Computed values

baddeleyite-type hafnia, complex formed by substitutional Sn on the Hf site and Li in an interstitial position (Sn_Hf–Li_i), net magnetization 1 μB (q = 0), 0 μB (q = -1), metastable geometry for q = 0 by DD-r2SCAN (remark: one charge is never the lowest (negative U); the host also self-traps holes; such barriers missed their lab check, and real ones can be far lower) -> Marcus activation energy for hole capture by the defect in charge state -1 2.31 eV